At the PBE0-D3(BJ)//ωB97X-D3(BJ) level, the gas-phase DI process e⁻ + MgBr(NH2) → 2e⁻ + MgBr⁺ + NH2 (remark: not checked against measurements) shows a thermochemical threshold energy at 0 K of 11.03 eV.
At the transition-state theory on r2SCAN+rVV10 level, the reaction [CH3S]* + HfCl4 → Cl* + [CH3S]HfCl3 at a full inhibitor layer of methanethiol (bound by MeSH → CH3S* + ½ H2; 8.1 per nm²) on bare W(110) (1.48 nm² cell, gas at 10 Pa) (remark: not checked against measurements; from a constrained structure, not a true saddle; the final products' energy is unknown; with estimated vibrations) shows a log10 of the net rate per site in s⁻¹, ignoring competing reactions (150 °C) of -19.1, a log10 of the net rate per site in s⁻¹, ignoring competing reactions (250 °C) of -15.8 and a log10 of the net rate per site in s⁻¹, ignoring competing reactions (350 °C) of -13.4.
According to transition-state theory on r2SCAN+rVV10 (no better than guessing on published processes), the initial uptake of tricarbonyl(trimethylenemethane)ruthenium after the inhibitor hexanethiol (100 Pa; a layer with a one-molecule gap in each cell wherever it stays) on bare TiN(100) vs. amorphous SiO2 (4.1 OH nm⁻²) (precursor at 10 Pa) (remark: this method missed its lab check on sticking probabilities; first steps on ideal surfaces, not a film's selectivity; one patch of a glass that a learned potential made; the limits are for a further step that takes 1 s or no time; the reference surface relaxed to a lower form; the slab has a lower form; this approach missed its lab check on selectivity; uptake on TiN(100) is rough) has a lower limit of log10 of the uptake rate on TiN(100) over that on SiO2 (150 °C) of -27.6, a lower limit of log10 of the uptake rate on TiN(100) over that on SiO2 (250 °C) of -22.5, a lower limit of log10 of the uptake rate on TiN(100) over that on SiO2 (350 °C) of -19.0, a upper limit of log10 of the uptake rate on TiN(100) over that on SiO2 (150 °C) of -19.5, a upper limit of log10 of the uptake rate on TiN(100) over that on SiO2 (250 °C) of -14.4 and a upper limit of log10 of the uptake rate on TiN(100) over that on SiO2 (350 °C) of -10.2.
According to DD-r2SCAN, P on Al's site in α-Al2O3 [R-3c] (net spin 1 μB at charge -1 and 0 μB at charge -2) (remark: such barriers missed their lab check, and real ones can be far lower) has a classical capture barrier from the configuration-coordinate curves (electron capture at charge -1) of 0.26 eV and a Marcus capture barrier (electron capture at charge -1) of 0.09 eV.
According to transition-state theory with Eckart tunneling on r2SCAN-D4//ωB97X-D3(BJ), the gas-phase reaction Al(CH3)3 + SiCl(OSiH3)3 → Al(CH3)2Cl + Si(CH3)(OSiH3)3 (second reactant: a molecular model of a chloride; surface modeled: silica) (remark: not checked against measurements) has a log10 of the rate constant in cm³ molecule⁻¹ s⁻¹ (100 °C, high-pressure limit) of -27.1, a log10 of the rate constant in cm³ molecule⁻¹ s⁻¹ (200 °C, high-pressure limit) of -24.9, a log10 of the rate constant in cm³ molecule⁻¹ s⁻¹ (300 °C, high-pressure limit) of -23.4 and a log10 of the rate constant in cm³ molecule⁻¹ s⁻¹ (400 °C, high-pressure limit) of -22.3.
At the rev-vdW-DF2 level, AlBrI2(a) → AlBrI(a) + I(a) on the Al-terminated (110) face of Al3Ti (remark: this method puts whole depositions too far uphill) shows a reaction energy (each species adsorbed separately) of -0.01 eV.
According to B2GP-PLYP-D3(BJ)//ωB97X-D3(BJ), the gas-phase dissociative electron attachment e⁻ + ZnEt2(thf) → ZnEt(thf)⁻ (as loosely held pieces) + C2H5 (thf: tetrahydrofuran) (remark: not checked against measurements) has a thermochemical threshold energy at 0 K of 2.11 eV.
According to harmonic transition-state theory on RPBE//rev-vdW-DF2, the reaction Ru(dmbd)(CO)3* → Ru(dmbd)(CO)2* + CO* on Ru(0001) precovered with 7.5 H per nm² (1.59 nm² cell, dmbd: 2,3-dimethylbutadiene) (remark: may be too fast, as any rise to the separated fragments isn't counted) has a log10 of the reaction probability per collision from the gas (300 °C, if the layer doesn't block it) of -2.3.
At the rev-vdW-DF2 with HSE06 band edges level, the Cu_{Hf} defect in ZrHfO4 [P21] (an ordered alloy, with the pure elements as reservoirs) (remark: not checked against measurements) shows a formation energy with Fermi level in mid gap of 9.05 eV and a most stable charge with Fermi level in mid gap of -2 e.
At the LAK on r2SCAN geometries level, a Ga atom (bonded to 4 O; 2.66 Å from the defect) at interstitial H (charge -1; as a hydroxyl; nearest metals Ga at 2.2 Å, Zn at 2.3 Å, Ga at 2.7 Å, Ga at 2.7 Å and In at 3.0 Å) in glassy InGaZnO4 (remark: such values missed their lab check; a learned potential made the glass; metals trap two of the electrons, and in HSE06 such forms are almost never as stable as charge +1) shows a quadrupole coupling C_Q of ⁷¹Ga of 14.8 MHz.
According to ωB97M-V//ωB97X-D3(BJ), the gas-phase dissociative ionization e⁻ + HfMeF3 → HfMeF2 + F⁺ + 2 e⁻ (remark: not checked against measurements) has a thermochemical threshold energy at 0 K of 24.56 eV.
According to transition-state theory with Eckart tunneling on r2SCAN-D4//ωB97X-D3(BJ), the formation of WH(O)(BH2O)Cl2 from WO2Cl2 and BH3 via gas-phase addition (remark: not checked against measurements; in ωB97M-V at 300 °C it's limited by collisions, so only an upper bound; overstated, as the saddle lies below the reactants; may be far slower at low pressure) has a log10 of the rate constant in cm³ molecule⁻¹ s⁻¹ (100 °C, high-pressure limit) of -9.2, a log10 of the rate constant in cm³ molecule⁻¹ s⁻¹ (200 °C, high-pressure limit) of -9.2, a log10 of the rate constant in cm³ molecule⁻¹ s⁻¹ (300 °C, high-pressure limit) of -9.1 and a log10 of the rate constant in cm³ molecule⁻¹ s⁻¹ (400 °C, high-pressure limit) of -9.1.
According to PBEsol ΔSCF on r2SCAN+rVV10 geometries, an S atom (in COS; bonded to C, and to Si of the surface) of reacted COS (inserted into a surface Si-Si bond) on H-terminated Si(100)-(2×1) (one H per dimer atom) (coverage 0.85 per nm²) (remark: its lab check passed, but had no case like this; other products may be lower) has a core-level S 2p3/2 binding energy (from the vacuum level of the adsorbate-free surface, calibrated to one measured line) of 166.81 eV.
According to transition-state theory on r2SCAN+rVV10, the etch step *AlCl + *Cl → AlCl2(g) (the Al is an adatom, and takes Cl from the terrace) on NiAl(110) with 6.5 Cl per nm² on its terrace (0.92 nm² cell) (remark: not checked against measurements; the products lie above the transition state) has a log10 of the rate constant of crossing the barrier in s⁻¹ (25 °C) of 10.7, a log10 of the rate constant of crossing the barrier in s⁻¹ (250 °C) of 11.5 and a log10 of the rate constant of crossing the barrier in s⁻¹ (600 °C) of 11.9.
According to ωB97M-V//ωB97X-D3(BJ), gaseous Mg(NEtMe)(OH) (name: (ethylmethylamido)(hydroxo)magnesium) has a change in the cation's energy on relaxing from the neutral's geometry of -0.22 eV.
At the DFT-PBEsol level, C solute diffusion in the bcc Nb lattice (remark: the same calculation in r2SCAN missed its lab check) shows an energy of the substitutional C above the most stable state of C there of 2.82 eV and an energy of the interstitial C above the most stable state of C there of 0.00 eV.
According to harmonic transition-state theory on r2SCAN+rVV10//rev-vdW-DF2, the reaction Ir(EtCp)(cod)* → Ir(cyclo[C(CHCH3)CHCHCHCH])(cod)* + H* on Ir(111) precovered with 0.6 (EtCp) per nm² (1.61 nm² cell, cod: 1,5-cyclooctadiene) (remark: the same calculation in rev-vdW-DF2 missed its lab check on clean surfaces' barriers; may be too fast, as any rise to the separated fragments isn't counted) has a log10 of the forward rate constant in s⁻¹ (200 °C) of 6.1, a log10 of the forward rate constant in s⁻¹ (300 °C) of 7.3 and a log10 of the forward rate constant in s⁻¹ (400 °C) of 8.1.
At the r2SCAN on r2SCAN+rVV10 geometries level, a surface Cu atom (bonded to 9 Cu, and to I of the adsorbate; level with the adsorbate-free surface's top heavy atom; one of 9 alike) beside reacted SiI4 (split into ISi (on Cu) and 3 × I (on Cu)) on bare Cu(111) (coverage 1.14 per nm²) (remark: other products may be lower) shows a Bader charge of Cu (ground state) of 0.07 e and a Bader charge of Cu (with the core hole, counting its charge) of 0.57 e.
According to DFT-r2SCAN, a near-interface As dangling bond back-bonded to one Al, one Ga and one In in Al2O3/As-terminated In0.5Ga0.5As(001) (1.0 Å into the In0.5Ga0.5As from interface 2, the lower As-terminated (001) face of In0.5Ga0.5As against Al2O3, total charge 0, reaction: As-H + HF → As-F + H2) (remark: one path at one site in one model; an end point may not be fully relaxed; not checked against measurements) has an energy of the final state relative to the neutral passivated site alone and HF in the gas of 0.77 eV and a reaction energy from separated reactants to separated products of 0.30 eV.
At the PBE0-D3(BJ) on r2SCAN+rVV10 geometries level, one Ar atom in HfO2 with an amorphous structure (at one cell's bottleneck, in a ring of 5 Hf and 5 O atoms, centred 1.59 Å from the nearest atom of the undisturbed glass, closest contact Ar to O 2.48 Å) (remark: not checked against measurements; a learned potential made the glass; bonds of the glass change; a lower path may be missing) shows a barrier to permeation (highest point of the easiest path through the glass, relative to the free gas) of 5.35 eV and a barrier to diffusion (highest point of the easiest path through the glass, relative to the lowest site) of 3.26 eV.
At the RPBE ΔSCF on r2SCAN+rVV10 geometries level, a C atom (bonded to 3 H and C; one of 6 alike) of gaseous 1,4-di-tert-butyl-1,4-diazabutadiene (tBu-dad) (isolated molecule) shows a core-level C 1s binding energy (from the vacuum level, calibrated to one measured line) of 290.16 eV and a core-level C 1s binding-energy shift (relative to C bonded to 4 H in gaseous CH4) of -0.68 eV.
At the rev-vdW-DF2 level, Al(acac)(CH3)2 on the Al/Sc-terminated Al3Sc(111) surface (acac: acetylacetonate) shows a longest Al-C bond length within the adsorbate of 2.12 Å, a longest C-C bond length within the adsorbate of 1.52 Å and a longest C-O bond length within the adsorbate of 1.54 Å.
At the ωB97M-V//r2SCAN+rVV10 level, the reaction SiH4(g) + Cl* → H* + SiH3Cl(g) (exchange with a surface group; the two bonds swap partners) at a surface Ge atom next to Si on Cl-passivated Si(001)-(2×1) (2.36 nm² cell) (remark: not checked against measurements; includes a rearrangement after desorption; other bonds change too) shows a desorption energy of the gaseous product of 0.05 eV.
At the r2SCAN+rVV10//rev-vdW-DF2 level, the MoO2/Mo(110) adsorption system (remark: the same calculation in rev-vdW-DF2 missed its lab check; some starts fell apart, so it may be short-lived) shows an adsorption energy (negative if bound) of -6.63 eV and a formation energy (against Mo(s), H2O(g) and H2(g)) of -2.19 eV.